{"formula": "bare AlN (10-10) substrate", "case": "Cl atom (in Cl3Si; bonded to Si, and to Al of the surface; Cl-Si 2.24 Å, Cl-surface Al 2.34 Å) of the adsorbed product of the step Si2Cl6 → SiCl3* + SiCl3* (SiCl3 = trichlorosilyl), coverage 1.08 per nm²", "xc": "r2SCAN ΔSCF on r2SCAN+rVV10 geometries", "remark": "not checked against measurements; the product may have lower forms", "Cl 2p3/2 XPS chemical shift referenced to the Cl atom bonded to Si in the free Si2Cl6 molecule [eV]": -1.66, "initial-state term of ΔE_B(Cl 2p3/2) relative to Cl attached to Si in Si2Cl6 gas [eV]": -0.16, "Cl 2p3/2 BE shift due to final-state effects, referenced to Cl bound to Si in Si2Cl6 vapor [eV]": -1.50}
{"formula": "Ir(111) slab with a p(2×2) array of O adatoms in threefold fcc positions (¼ monolayer)", "case": "Cl atom (bonded to Sn; one of 2 alike) of intact adsorbed SnCl4, coverage 0.98 per nm²", "xc": "RPBE ΔSCF on r2SCAN+rVV10 geometries", "remark": "not checked against measurements; at best metastable, as a reacted form is lower", "Cl 2p3/2 BE shift (after adding the work function of the surface without adsorbates, reference: Cl attached to Sn in SnCl4 vapor) [eV]": -2.89}
{"formula": "bare Cu2O(111)", "case": "Cl atom (in Cl3Si; bonded to Si, and to Cu of the surface) of reacted SiCl4 (split into Cl3Si (on Cu and O) and Cl (on Cu)), coverage 0.81 per nm²", "xc": "PBEsol ΔSCF on r2SCAN+rVV10 geometries", "remark": "not checked against measurements; another termination may be more stable; the surface is metastable, as it has a lower form; includes a rearrangement of the slab; other products may be lower; less sure, as electrons probably drifted into a level that the hole pulls down", "Cl 2p3/2 XPS chemical shift referenced to the Cl atom bonded to Si in the free SiCl4 molecule [eV]": -0.88}
{"formula": "bare monoclinic ZrO2(-111)", "case": "Cl atom (bonded to Mo, and to Zr of the surface; Cl-Mo 2.70 Å, Cl-surface Zr 2.56 Å) of intact adsorbed MoOCl4, coverage 0.75 per nm²", "xc": "PBEsol ΔSCF on r2SCAN+rVV10 geometries", "remark": "not checked against measurements; partly dissociated, with a bond stretched by over 18%", "Cl 2p3/2 XPS chemical shift referenced to the Cl atom bonded to Mo in the free MoOCl4 molecule [eV]": -2.52}
{"formula": "α-cristobalite SiO2(101) with 4.9 single silanols per nm²", "case": "Cl atom (in Cl2Zr; bonded to Zr; one of 2 alike) of the adsorbed product of the step O-H* + O-ZrCl3* → (O)2ZrCl2* + HCl (earlier: ZrCl4 binds at O-H and loses Cl as HCl), coverage 0.61 per nm²", "xc": "HSE06 ΔSCF on r2SCAN+rVV10 geometries", "remark": "not checked against measurements; the product may have lower forms", "Cl 2p3/2 XPS chemical shift referenced to the Cl atom bonded to Zr in the free ZrCl4 molecule [eV]": -1.00}
{"formula": "hydroxylated α-Al2O3(0001) surface with 15.3 bridging OH groups per nm²", "case": "Cl atom (bonded to W; accepting an H bond from O) of intact adsorbed WOCl4, coverage 0.73 per nm²", "xc": "PBEsol ΔSCF on r2SCAN+rVV10 geometries", "remark": "not checked against measurements; a bond of the surface opens", "Cl 2p3/2 XPS chemical shift referenced to the Cl atom bonded to W in the free WOCl4 molecule [eV]": -3.51}
{"formula": "hydroxylated (0001) surface of wurtzite ZnO with 5.6 bridging OH groups per nm²", "case": "Cl atom (bonded to Si; one of 2 alike) of intact adsorbed SiHCl3, coverage 0.92 per nm²", "xc": "HSE06 ΔSCF on r2SCAN+rVV10 geometries", "remark": "not checked against measurements; the slab has an unscreened polarization field; at best metastable, as a reacted form is lower; a bond of the surface opens", "Cl 2p3/2 XPS chemical shift referenced to the Cl atom bonded to Si in the free SiHCl3 molecule [eV]": -4.00}
{"formula": "bare (0001) β-Si3N4", "case": "Cl atom (bonded to Ta; Cl-Ta 2.30 Å) of intact adsorbed TaCl5, coverage 0.67 per nm²", "xc": "r2SCAN ΔSCF on r2SCAN+rVV10 geometries", "remark": "not checked against measurements; the surface is metastable, as it has a lower form; partly dissociated, with a bond stretched by over 18%; less sure, as electrons probably drifted into a level that the hole pulls down", "Cl 2p3/2 binding energy shift with respect to the mean Cl bonded to Ta in the free TaCl5 molecule (5 atoms) [eV]": -0.91, "CLS_FS of Cl 2p3/2 with respect to Cl bonded to Ta in gaseous TaCl5, a mean over 5 such atoms [eV]": -1.45}
{"formula": "hydroxylated monoclinic HfO2(-111), with 2.3 terminal OH and 2.3 bridging OH per nm²", "case": "Cl atom (in CH3Cl2Si; bonded to Si; accepting an H bond from O) of reacted SiMeCl3 (split into CH3Cl2Si (on Hf and O) and Cl (on Hf)), coverage 0.76 per nm²", "xc": "PBEsol ΔSCF on r2SCAN+rVV10 geometries", "remark": "not checked against measurements; other products may be lower", "core-level Cl 2p3/2 binding-energy shift (relative to Cl bonded to Si in gaseous SiMeCl3) [eV]": -1.11}
{"formula": "Ge(100)-p(2×2) (clean, buckled dimers)", "case": "Cl atom (bonded to Zr; one of 3 alike) of intact adsorbed ZrCl4, coverage 0.78 per nm²", "xc": "HSE06 ΔSCF on r2SCAN+rVV10 geometries", "remark": "not checked against measurements", "Cl 2p3/2 XPS chemical shift referenced to the Cl atom bonded to Zr in the free ZrCl4 molecule [eV]": -2.81}
{"formula": "pristine W(110)", "case": "Cl atom (bonded to 3 W of the surface) of reacted TaCl5 (split into Cl4Ta (on W) and Cl (on W)), coverage 0.88 per nm²", "xc": "r2SCAN ΔSCF on r2SCAN+rVV10 geometries", "remark": "not checked against measurements; other products may be lower", "ΔE_B(Cl 2p3/2) + Φ(adsorbate-free surface), relative to the average over 5 Cl bonded to Ta in gaseous TaCl5 [eV]": -1.53, "initial-state part of the Cl 2p3/2 shift (relative to Cl bonded to Ta in gaseous TaCl5, a mean over 5 such atoms, after adding the adsorbate-free surface's work function) [eV]": 1.11, "final-state (screening) part of the Cl 2p3/2 shift (relative to Cl bonded to Ta in gaseous TaCl5, a mean over 5 such atoms, after adding the adsorbate-free surface's work function) [eV]": -2.64}
{"formula": "pristine Co(0001)", "case": "Cl atom (in Cl3OW; bonded to W, and to Co of the surface) of reacted WOCl4 (split into Cl3OW (on Co) and Cl (on Co)), coverage 1.19 per nm²", "xc": "RPBE ΔSCF on r2SCAN+rVV10 geometries", "remark": "not checked against measurements; other products may be lower", "Cl 2p3/2 BE shift (after adding the work function of the surface without adsorbates, reference: Cl attached to W in WOCl4 vapor) [eV]": -2.25}
{"formula": "bare InP (110) substrate", "case": "Cl atom (bonded to In of the surface) of reacted SiH2Cl2 (split into ClH2Si (on P) and Cl (on In)), coverage 0.68 per nm²", "xc": "HSE06 ΔSCF on r2SCAN+rVV10 geometries", "remark": "not checked against measurements; other products may be lower", "Cl 2p3/2 XPS chemical shift referenced to the Cl atom bonded to Si in the free SiH2Cl2 molecule [eV]": -3.91}